Formula; System; Functional; Remark; Ga 2p XPS BE shift variability between sites where the probed atom is Ga (1 SD, n = 8) [eV]; In 3d XPS BE shift variability between sites where the probed atom is In (1 SD, n = 4) [eV]
indium gallium oxide (amorphous, 1 In per 1 Ga); nearest metal to an H on metal at an O vacancy holding one H (charge +1); LAK ΔSCF on r2SCAN geometries; "not checked against measurements; a learned potential made the glass; some sites include a lasting rearrangement of the glass"; 0.18; 0.20